compound  system  theory  remark  C_Q (e²qQ/h) of ¹⁷O [MHz]  η (EFG)
amorphous InGaZnO4 with a low mass density of 5.24 g cm⁻³  O atom (bonded to 2 Ga and 1 Zn; 2.69 Å from the defect) at an O vacancy with one H 3.1 Å away (charge -1; as H on metal; the missing O was bonded to 1 In, 2 Ga and 1 Zn; the metals nearest to the vacant site are Zn at 1.6 Å, In at 2.0 Å, Ga at 2.3 Å, In at 3.2 Å and Ga at 3.4 Å)  r²SCAN  such values missed their lab check; a learned potential made the glass; it may ionize in a larger cell; metals trap two of the electrons, and in HSE06 such forms are almost never as stable as charge +1  4.65  0.39